formula, space group, system, functional, remark, result, observed
TlScSiSeS3, P2_12_12_1, -, r²SCAN, -, net moment 0.00 μB per atom, -
CeCuZn7Co15S32, Cm, ISPIN = 1, r²SCAN, -, density 4.75 g/cm³; cohesive energy 3.96 eV/atom, -
Ti4NiCd2, I4/mmm, -, r²SCAN, -, density 6.62 g/cm³; energy above competing phases 10 meV/atom; cohesive energy 3.81 eV/atom; states at Fermi level 0.40 per eV per atom, -
B8SbAs7, F-43m, -, HSE, -, calculated band gap with spin-orbit coupling 1.58 eV, -
Bi2Se, P-3m1, -, r2SCAN+rVV10, -, volume 31.9 Å³ per atom, -
GaAsSe, P3m1, -, r²SCAN, -, energy of formation -0.45 eV per atom, -
MgWSiO6, P312, -, r²SCAN, -, electronic permittivity by r2SCAN 4.98, -
KHf8C2N8, P2/m, interstitial He (He_i), r²SCAN, -, change of the cell's net moment with one He atom added 0.00 μB, -
Tl2CuTaTe4, C2/c, -, r2SCAN+rVV10, -, net moment 0.00 μB per atom, -
Rb4SrCl6, R-3c, -, HSE, -, calculated band gap 6.40 eV, -
Ti6NbV7S26, P-3, -, r²SCAN, the magnetic order is undecided, net moment 0.00 μB per atom, -
silver subfluoride (Ag2F), -, (01-11) facet, r²SCAN, "on (01−11), nearest to Ag and F", barrier to splitting gaseous H2 in r2SCAN 0.47 eV; transition-state energy for splitting H2 in r2SCAN 0.47 eV, -
KBe6I13, R-3, (4-3-11) surface, the study of adsorption in HSE06+D4 (starting from r2SCAN+rVV10's structures), -, adsorption energy of CO by HSE06+D4 -0.92 eV, -
Rb3MoO5, I4/mcm, -, r2SCAN+U, -, energy of formation -1.90 eV per atom, -
ordered In0.75Al0.25N, Pmn2_1, -, DD-RSH-CAM with spin-orbit coupling, -, calculated band gap 1.83 eV, -
AgV2O6, P-1, -, r2SCANh, -, calculated band gap 1.35 eV, -
orthorhombic bismuth triselenide, -, -, vdW-DF-cx, -, energy of formation -0.37 eV per atom, Bi2Se3 (R-3m): formation enthalpy = -140.2 kJ/mol
GSO (gadolinium orthosilicate), -, -, r²SCAN, the magnetic order is undecided, net moment 0.00 μB per atom, -
CsBa11Th4Au24Zn8, P6/mmm, -, r²SCAN, -, volume 27.1 Å³ per atom, -
NiMnAl2O6, P-1, -, r2SCAN+U, -, bulk modulus 232 GPa, -
Cs6Mg5As4S2 (100), Ibam, -, r2SCAN+rVV10, -, semilocal ionisation energy 1.83 eV; semilocal electron affinity -0.21 eV, -
Re23OsAl24Si24, Amm2, compare: mixture, PBEsol against the same mixture relaxed again, -, energy in PBEsol above the mixture of its competing phases 49 meV per atom, -
Ca3Sn2Sb2Te2, P-3m1, -, r2SCAN+rVV10, -, calculated least direct gap 0.39 eV, -
Sc3AsS3 (100), I4_132, -, r²SCAN, -, surface energy 0.59 J/m², -